Computed values

Formula & Symmetry & Case & Method & Result \\
\hline
Sc0.233Mg0.767S & Fm-3m & random solid solution & DFT-r2SCAN & average scandium–sulfur nearest-neighbour (NN) separation 2.64 Å; average magnesium–sulfur nearest-neighbour (NN) separation 2.60 Å \\
Pd2Ge0.762As0.238 & P-62m & random solid solution & DFT-r2SCAN & average palladium–germanium nearest-neighbour (NN) separation 2.60 Å; average palladium–arsenic nearest-neighbour (NN) separation 2.61 Å \\
Cu0.746Al0.254 & Fm-3m & random solid solution & DFT-r2SCAN & mean separation between nearest-neighbor copper atoms 2.58 Å; average copper–aluminum nearest-neighbour (NN) separation 2.57 Å; mean separation between nearest-neighbor aluminum atoms 2.72 Å \\
GeTe0.756Se0.244 & R3m & random alloy & r2SCAN+rVV10 & average germanium–tellurium nearest-neighbour (NN) separation 2.81 Å; average germanium–selenium nearest-neighbour (NN) separation 2.63 Å \\
MoIr0.5Rh0.5 & Pmma & random solid solution & DFT-r2SCAN & average molybdenum–iridium nearest-neighbour (NN) separation 2.74 Å; average molybdenum–rhodium nearest-neighbour (NN) separation 2.74 Å; mean separation between nearest-neighbor iridium atoms 2.77 Å; average iridium–rhodium nearest-neighbour (NN) separation 2.76 Å; mean separation between nearest-neighbor rhodium atoms 2.75 Å \\
CuAl0.893B0.107Se2 & I-42d & random solid solution & DFT-r2SCAN & average aluminum–selenium nearest-neighbour (NN) separation 2.40 Å; average boron–selenium nearest-neighbour (NN) separation 2.13 Å \\
Ni0.875Mg0.125TiO3 & R-3 & random alloy & r2SCAN+U & average nickel–oxygen nearest-neighbour (NN) separation 2.08 Å; average magnesium–oxygen nearest-neighbour (NN) separation 2.09 Å \\
SrTi0.25Ru0.75O3 & Pm-3m & random solid solution & DFT-r2SCAN & average titanium–oxygen nearest-neighbour (NN) separation 1.96 Å; average ruthenium–oxygen nearest-neighbour (NN) separation 1.98 Å \\
Lu0.75Sc0.25Ag4 & I4/m & random solid solution & DFT-r2SCAN & average lutetium–silver nearest-neighbour (NN) separation 2.98 Å; average scandium–silver nearest-neighbour (NN) separation 2.95 Å \\
TiSi0.5B0.5 & Pnma & random alloy & DFT-r2SCAN & mean separation between nearest-neighbor silicon atoms 2.29 Å; average silicon–boron nearest-neighbour (NN) separation 2.09 Å; mean separation between nearest-neighbor boron atoms 1.84 Å \\
Ba4Nb0.5Ta1.5O9 & P63/m & random solid solution & DFT-r2SCAN & average niobium–oxygen nearest-neighbour (NN) separation 2.03 Å; average tantalum–oxygen nearest-neighbour (NN) separation 2.02 Å \\
Zr0.625Cr0.375O2 & P21/c & random solid solution & DFT-r2SCAN & average zirconium–oxygen nearest-neighbour (NN) separation 2.14 Å; average chromium–oxygen nearest-neighbour (NN) separation 2.02 Å \\
Ni0.25Fe0.75WO4 & P2/c & random solid solution & r2SCAN+U & average nickel–oxygen nearest-neighbour (NN) separation 2.08 Å; average iron–oxygen nearest-neighbour (NN) separation 2.12 Å \\
Pb0.867Sn0.133Se & Fm-3m & random alloy & r2SCAN+rVV10 & average lead–selenium nearest-neighbour (NN) separation 3.07 Å; average tin–selenium nearest-neighbour (NN) separation 3.02 Å \\
Ge0.875Fe0.125Se2 & I-42d & random solid solution & r2SCAN+rVV10 & average germanium–selenium nearest-neighbour (NN) separation 2.37 Å; average iron–selenium nearest-neighbour (NN) separation 2.33 Å \\
Ga0.938Mo0.062N & P63mc & random solid solution & DFT-r2SCAN & average gallium–nitrogen nearest-neighbour (NN) separation 1.95 Å; average molybdenum–nitrogen nearest-neighbour (NN) separation 2.10 Å \\